Computed values

| crystal | case | method | remark | lowest zone-center optical phonon frequency of the 32-atom cell without LO-TO splitting [cm^-1] | Gamma-point frequency of the top optical branch (32-atom cell, nonanalytic term omitted) [cm^-1] |
|---|---|---|---|---|---|
| rock-salt MgO with 1 Sc for Mg and 1 Li for Mg in 16 formula units | lowest arrangement found, stress-free, space group I4/mmm | PBEsol | not checked against measurements | 223 | 627 |
| BaO:Ca (rock salt, 4 Ca_Ba in 16 f.u.) | one quasi-random cell, stress-free, space group P1 | PBEsol | not checked against measurements | 47 | 413 |